The reaction [CH3O3S]* + HfCl4 → Cl* + [CH3O3S]HfCl3 at a full inhibitor layer of methanesulfonic acid (bound by MeSO3H + NH2* → CH3SO3* + NH3; 3.4 per nm²) on amorphous Si₃N₄ with 4.3×10¹⁴ cm⁻² NH₂ and 4.3×10¹⁴ cm⁻² NH (1.16 nm² cell, gas at 10 Pa) was studied in transition-state theory on HSE06-D3(BJ)//r2SCAN+rVV10 (remark: not checked against measurements; from a constrained structure, not a true saddle; its edge-sharing tetrahedra may be unusually reactive; one patch of a glass that a learned potential made; the slab has a lower form; with estimated vibrations), where its log10 of the net rate per site in s⁻¹ at 150 °C, ignoring competing reactions equals -10.0, its log10 of the net rate per site in s⁻¹ at 250 °C, ignoring competing reactions equals -5.6 and its log10 of the net rate per site in s⁻¹ at 350 °C, ignoring competing reactions equals -3.8.

interstitial Ga in amorphous Al₂O₃ (mean over cells' lowest sites) was studied in r2SCAN meta-GGA (remark: not checked against measurements; a learned potential made the glass; charge or spin leaves the guest in some cells), where its transition level ε(1+/0) measured from the VBM equals 3.95 eV.

Within ωB97X-D3(BJ), gaseous Nb(OH)3⁺ (doublet, cation of: trihydroxoniobium) is found to have a Hirshfeld partial charge on niobium of 1.16 e, a Hirshfeld q(OH) per ligand of -0.05 e, an integrated spin density on the Nb atom (Hirshfeld partitioning) of 0.98 and a Hirshfeld spin population ρ_s of each hydroxo group of 0.01.

Within ωB97M-V without VV10//ωB97X-D3(BJ), gaseous SeOF4 (name: tetrafluorooxoselenium) is found to have an electric dipole moment of 1.01 D.

Within ωB97M-V//r2SCAN+rVV10, tricarbonyl(trimethylenemethane)ruthenium adsorbed on a full inhibitor layer of 1,2,4-triazole (bound by triazole + OH* → C2H2N3* + H2O; 3.4 per nm²), less one molecule per cell, on non-crystalline SiO₂ with 4.1 surface OH groups per square nanometer (1.45 nm² cell) (remark: not checked against measurements; one patch of a glass that a learned potential made; the slab has a lower form) is found to have a molecular adsorption energy, E(surface + molecule) − E(surface) − E(molecule) of -0.70 eV.

The reaction MeSH → SMe* + H* (by S-H scission; MeSH = methanethiol) on amorphous Al2O3 with 7.2 OH per nm² (1.11 nm² cell, gas at 10 Pa) was studied in transition-state theory on optB88-vdW//r2SCAN+rVV10 (remark: r2SCAN+rVV10 missed its lab check on sticking probabilities; one patch of a glass that a learned potential made; the slab has a lower form; with estimated vibrations), where its lg(k/s⁻¹) for the reaction starting from the adsorbed state, 250 °C equals 5.7.

the surface reaction Al(C₂H₅)₃* + TiI₄* → Al(C₂H₅)₃I* + TiI₃* on the Al-terminated γ-TiAl(110) surface was studied in harmonic transition-state theory on r2SCAN+rVV10//rev-vdW-DF2 (remark: the same calculation in rev-vdW-DF2 missed its lab check on barriers; only an estimate, as no saddle converged; the slab's lower magnetic state isn't used), where its log10 of the reverse reaction rate per site in s⁻¹ at unit coverages and 300 °C equals 1.0.

Within r2SCAN meta-GGA, an O atom (bonded to 1 In, 1 Ga and 1 Zn; 2.50 Å from the defect) at interstitial H (charge -1; as a hydroxyl; nearest metals Ga at 2.4 Å, In at 2.6 Å, Ga at 2.7 Å, Ga at 2.9 Å and Zn at 3.1 Å) in amorphous InGaZnO₄ generated with a cooling rate of 3 K/ps (remark: such values missed their lab check; a learned potential made the glass; metals trap two of the electrons, and in HSE06 such forms are almost never as stable as charge +1) is found to have a ¹⁷O C_Q of -5.09 MHz and a quadrupolar asymmetry parameter η_Q of 0.87.

Within HSE06 (partly with r2SCAN force constants) + T-matrix and Boltzmann transport, Zn at the Ga position in monoclinic gallium(III) oxide (tetrahedral Ga site, charge -1, no free-carrier scattering, 1e20 defects/cm³, averaged over directions) (remark: the same calculation in r2SCAN missed its lab check on dopants that give free carriers; the defect's scattering is probably a little low) is found to have a lattice contribution to thermal conductivity at 300 K including boundary scattering with L_b = 20 nm of 5.39 W/m·K, a lattice contribution to thermal conductivity at 300 K including boundary scattering with L_b = 100 nm of 8.59 W/m·K and a lattice contribution to thermal conductivity at 300 K including boundary scattering with L_b = 1000 nm of 12.9 W/m·K.

Within r2SCAN+rVV10//rev-vdW-DF2, COOH* dissociation into CO* and OH* on Ir(111) (remark: the same calculation in rev-vdW-DF2 missed its lab check) is found to have a barrier height from the adsorbed reactant to the transition state of 0.50 eV.

Within RPBE//rev-vdW-DF2, the CH₂CHC(O)CHC + O → CHCHC(O)CHC + OH reaction with all species adsorbed on Ru(0001) (remark: not checked against measurements) is found to have a ΔE of reaction with adsorbates at infinite separation of 0.54 eV.

Within r2SCAN-D4/SMD//B3LYP-D4, the aqueous cleavage of the Si-O bond of Si(OSiH3)F2-OSiH3 (a cluster model of SiO2) by H2F3⁻ (3 further explicit waters, etchant at 1 mol/L, associative path) (remark: this method missed its lab check) is found to have a G(TS4) − G(separated reactants) for Si-O cleavage at 25 °C of 3.5 kJ mol⁻¹ and a Gibbs free energy of the product complex relative to the separated reactants at 25 °C of -12.0 kJ mol⁻¹.

Within r2SCAN+rVV10, a shorted capacitor of wurtzite ZnO (0001) between Ir(111) electrodes (8 cation planes thick, fcc Ir strained to fit the film, abrupt single-domain model, planes counted from the interface that the polarization points away from) (remark: not checked against measurements) is found to have a Fermi-level density of states of cation layer 1 of 0.054 per eV per cation, a Fermi-level density of states of cation layer 2 of 0.0047 per eV per cation, a Fermi-level density of states of cation layer 3 of 0.0014 per eV per cation, a Fermi-level density of states of cation layer 4 of 0.00049 per eV per cation, a Fermi-level density of states of cation layer 5 of 0.00032 per eV per cation and a Fermi-level density of states of cation layer 6 of 0.0016 per eV per cation.

Within r2SCAN meta-GGA, an O atom (bonded to 3 In and 1 Ga; 2.99 Å from the defect) at interstitial H (charge -1; as a hydroxyl; nearest metals In at 2.5 Å, In at 2.6 Å, In at 2.7 Å, Zn at 2.8 Å and In at 2.8 Å) in a-InGaZnO (In:Ga:Zn = 3:1:1) (remark: such values missed their lab check; a learned potential made the glass; metals trap two of the electrons, and in HSE06 such forms are almost never as stable as charge +1; includes a lasting rearrangement of the glass) is found to have a ¹⁷O C_Q of -2.14 MHz and a quadrupolar asymmetry parameter η_Q of 0.82.

Within PBE0-D3(BJ)//ωB97X-D3(BJ), the gas-phase dissociative electron attachment e⁻ + GaMe3(OH2) → GaMe3⁻ + H2O (remark: not checked against measurements) is found to have a thermodynamic energy threshold E_thr at 0 K of 0.48 eV.

Within r2SCAN-D4//ωB97X-D3(BJ), the gas-phase dissociation SH(NEt2) → SH + NEt2 (remark: not checked against measurements) is found to have a bond dissociation energy D_0 of 2.24 eV.

Within LAK on r2SCAN geometries, In-site-doped InP (F-43m) with 7.3×10²⁰ Cd atoms per cm³ (3.7% of that sublattice) (periodic array of neutral dopants, at the undoped r2SCAN+rVV10 lattice, no spin-orbit coupling) (remark: not checked against measurements) is found to have a depth of E_F below the valence-band edge for rigid undoped-host bands with the same hole count of 0.185 eV and an electronic density of states at E_F from the undoped band structure, held rigid with the same number of valence band holes of 6e+21 per eV per cm³.

Within optB88-vdW//PBE0-D3(BJ), the gas-phase reaction CH3NCO → CH3 + NCO (remark: not checked against measurements) is found to have a molar reaction enthalpy at 298 K of 373.5 kJ mol⁻¹.

Within harmonic transition-state theory on rev-vdW-DF2, CH₄(ads) → CH₃(ads) + H(ads) on the Rh(111) surface (remark: this method missed its lab check on barriers) is found to have a decadic logarithm of the forward rate coefficient in s⁻¹ at 200 °C of 5.9, a decadic logarithm of the forward rate coefficient in s⁻¹ at 300 °C of 6.8, a decadic logarithm of the forward rate coefficient in s⁻¹ at 400 °C of 7.4, a log10 of the reverse reaction rate per site in s⁻¹ at unit coverages and 300 °C of 8.0 and a log10 of the reaction probability per incident gas molecule at 300 °C of -4.5.

Within r2SCAN-D4//ωB97X-D3(BJ), the gas-phase dissociative electron attachment e⁻ + ZnCl(NSi2H6) → ZnCl + NSi2H6⁻ (remark: not checked against measurements) is found to have a thermodynamic energy threshold E_thr at 0 K of 0.79 eV.

a 2-atom Ni cluster on the bare InP(110) surface (lowest form found, including any reaction with the surface) was studied in DFT (PBEsol) (remark: the same calculation in r2SCAN+rVV10 missed its lab check; an atom lies within the surface; it reacts with the surface, and a lower structure may well be missing), where its E_b = [n E_adatom/slab − E_cluster/slab − (n − 1) E_slab]/n equals 0.57 eV, its E_f/atom, referenced to the bulk metal equals 0.29 eV and its per-atom atomisation energy of the adsorbed cluster into gas-phase atoms, leaving the clean slab equals 5.16 eV.

wurtzite Al₀.₇₅Sc₀.₂₅N alloyed with In at 2.08% of the cation sites (stress-free, one quasi-random Al35Sc12InN48 cell, lowest unconstrained path found for polarization reversal in 48 formula units) was studied in HSE06 on r2SCAN+rVV10 geometries (remark: not checked against measurements), where its polarization switching barrier equals 75.1 meV per formula unit.

Within ωB97M-V/SMD//B3LYP-D4, the aqueous reaction Si(NH₂)₃-N(SiH₃)₂ + F⁻ + NH₄⁺ (Si–N cleavage, silicon nitride cluster model) (3 further explicit waters, etchant at 1 mol/L, its parts already together, an alternative to the lowest path found, associative path) (remark: this method missed its lab check; ωB97M-V's Si-N barriers are far below those from measured etch rates) is found to have a Gibbs energy of activation at 25 °C taken as the largest increase from the reactants or any preceding minimum of 87.0 kJ mol⁻¹.

Within r2SCAN + transition-state theory with r2SCAN vibrations, the gold vacancy at the aluminum/gold-terminated (101̄) face of AuAl in the P21/m structure (ideal cut, lowest-energy termination, cell with β = 92°) (remark: this method missed its lab check on pure metals' adatoms; a lower path may exist; this ideal face wouldn't be stable in equilibrium) is found to have a lg D_defect (D in cm²/s, 300 °C, ⊥ [010]) of -10.1, a common logarithm of the surface mass-transport product δD (cm³/s) across [010] in stoichiometric material at 100 °C of -30.9, a common logarithm of the surface mass-transport product δD (cm³/s) across [010] in stoichiometric material at 300 °C of -23.3 and a common logarithm of the surface mass-transport product δD (cm³/s) across [010] in stoichiometric material at 400 °C of -21.2.

An O atom (bonded to 3 In at 2.08 to 2.30 Å) in amorphous In2O3 (defect-free, quenched sample 3) was studied in LAK on r2SCAN geometries (remark: such values missed their lab check; a learned potential made the glass; the sign means little, as η is near 1), where its ¹⁷O C_Q equals 5.41 MHz.

One HF molecule in amorphous SiBCN with 8% H (modelled as Si28B24N54C8H10) was studied in r2SCAN+rVV10 (remark: not checked against measurements; the glass is a bond-switching model; for the intact gas, which may also react with the glass), where its median lowest-site insertion energy E_ins (5 cells, free-gas reference, negative = bound) equals -0.78 eV and its incorporation energy with zero-point correction at the most stable site (from the free gas, negative if exothermic, median over 5 cells) equals -0.72 eV.

Within rev-vdW-DF2//r2SCAN+rVV10, the reaction RuO4 → RuO3* + O* at a full inhibitor layer of HCOOH (bound by HCOOH → CHO2* + ½ H2; 5.6 per nm²), less one molecule per cell, on pristine (100) surface of TiN (1.78 nm² cell) (remark: not checked against measurements) is found to have an energy of the transition state with respect to the separated reactants of -3.24 eV, an activation barrier from the adsorbed state of 0.54 eV, an inhibitor-induced shift in transition-state energy (inhibited minus uninhibited surface, each at its best site) of 2.38 eV and a reaction energy from the separated reactants to the adsorbed products of -3.33 eV.

Within r2SCAN ΔSCF on r2SCAN+rVV10 geometries, a surface Ru atom (bonded to H, 6 Al and 4 Ru; level with the adsorbate-free surface's top heavy atom; one of 2 alike) beside reacted SiH2Cl2 (split into ClSi (on Ru), 2 × H (on Ru) and Cl (on Al and Ru)) on bare RuAl(110) (coverage 1.00 per nm²) (remark: its lab check passed, but had no case like this; other products may be lower) is found to have a binding energy offset of the ruthenium 3d5/2 photoemission peak from the substrate's own peak of -0.05 eV, a Ru 3d5/2 initial-state shift vs. the substrate line of 0.04 eV and a core-hole screening contribution to the Ru 3d5/2 BE shift relative to the substrate signal of -0.09 eV.

The reaction O-H* + HfCp2Cl2 → O-Hf(C5H5)2Cl* + HCl (HfCp2Cl2 = dichlorobis(cyclopentadienyl)hafnium) at a full inhibitor layer of aniline (bound by aniline + OH* → C6H6N* + H2O; 4.2 per nm²), less one molecule per cell, on non-crystalline HfO₂ with 6.7 surface OH groups per square nanometer (1.19 nm² cell) was studied in ωB97M-V//r2SCAN+rVV10 (remark: not checked against measurements; a surface atom is drawn up, over an unknown barrier; one patch of a glass that a learned potential made), where its ΔE_rxn (separated reactants → separated products) equals 1.41 eV.

Within HSE06 hybrid DFT, an O vacancy with added S near the interface of amorphous HfO2 on amorphous In2O3 (2.0 Å into the amorphous HfO2 from interface 1) (remark: one site in one model; a lower structure may be missing; not checked against measurements) is found to have a passivation reaction energy (negative if exothermic) exchanging atoms with orthorhombic S8 (Fermi level at mid-gap of amorphous In2O3) of -1.62 eV and an energy of the passivation reaction with H₂S that releases H₂ (negative = exothermic), E_F at midgap of amorphous In₂O₃ of -1.19 eV.

Within r2SCAN-D4//ωB97X-D3(BJ), the gas-phase dissociation InMe2(OtBu) → InMe(OtBu) + CH3 (remark: not checked against measurements) is found to have a bond dissociation energy D_0 of 2.30 eV.

Within a collision-limit estimate on r2SCAN-D4//PBE0-D3(BJ), the gas-phase reaction Sn(nPr)4 → Sn(nPr)3 + nPr (remark: not checked against measurements) is found to have an upper-bound log10 k(p→∞) at 200 °C, with k in s⁻¹ of -5.3, an upper-bound log10 k(p→∞) at 300 °C, with k in s⁻¹ of -0.5 and an upper-bound log10 k(p→∞) at 400 °C, with k in s⁻¹ of 2.8.